Computed values

Q: What does DFT (LDA) give for Ga2AlInAs4 (space group I-4)?
A: The enthalpy of mixing ΔH_mix from the I-42m end members InGa3As4 and InAl3As4 is 1.617 meV atom⁻¹ and the frequency of the highest optical mode at Γ in the computed cell is 346.6 cm^-1.